[r²SCAN] Sc3Au2In3 (space group P-62m), (11-21) surface: adsorption energy of the undissociated CH₄ molecule with the r²SCAN meta-GGA = -0.21 eV
[r²SCAN] strontium peroxide (SrO₂) (space group No. 139), (100) surface plane: adsorption energy of the undissociated CH₄ molecule with the r²SCAN meta-GGA = -0.26 eV
[r²SCAN] rutile (titanium dioxide), (110) surface plane: adsorption energy of the undissociated CH₄ molecule with the r²SCAN meta-GGA = -0.19 eV
[r²SCAN] Eu5Pt2 (space group C2/c), (100) surface: adsorption energy of the undissociated CH₄ molecule with the r²SCAN meta-GGA = -0.10 eV
[r²SCAN] NbPtSi(210) slab (space group No. 62): adsorption energy of the undissociated CH₄ molecule with the r²SCAN meta-GGA = -0.28 eV
[r²SCAN] Ga₂O₆Ti₇(201̄) slab (space group No. 12): adsorption energy of the undissociated CH₄ molecule with the r²SCAN meta-GGA = -0.13 eV
[r²SCAN] HfZr4N4 (space group I4/m), (001) surface: adsorption energy of the undissociated CH₄ molecule with the r²SCAN meta-GGA = -0.14 eV
[r²SCAN] Sr4ZrO6 (space group R-3c), (11-20) surface: adsorption energy of the undissociated CH₄ molecule with the r²SCAN meta-GGA = -0.20 eV
[r²SCAN] Cr₄GaS₈(110) slab (space group No. 216): adsorption energy of the undissociated CH₄ molecule with the r²SCAN meta-GGA = -0.11 eV
[r²SCAN] Ni3Pt2 (space group P-1), (01-1) surface: adsorption energy of the undissociated CH₄ molecule with the r²SCAN meta-GGA = -0.09 eV
[r²SCAN] YZr2Sn (space group Cmcm), (010) surface: adsorption energy of the undissociated CH₄ molecule with the r²SCAN meta-GGA = -0.21 eV
[r²SCAN] AlAsSeZn(112̄0) slab (space group No. 160): adsorption energy of the undissociated CH₄ molecule with the r²SCAN meta-GGA = -0.09 eV